Computed values

| compound | case | theory | remark | result |
|---|---|---|---|---|
| excess carbon atom in a-Ta2N | mean across supercells | r2SCAN on a learned potential's geometries | an unconverged hop may be higher; a learned potential made the glass | mean hop length along the easiest endless path 1.5 Å |
| I in place of one Al atom in the top plane of the Al/Ir-terminated IrAl(110) surface | I relaxes off the site | rev-vdW-DF2 | this method missed its lab check on pure metals | E_f(I_Al) vs. HI(g) − 0.5 H2(g) and solid Al 1.02 eV; ΔE_seg (this site minus the equivalent site at 4.4 Å depth) -6.09 eV |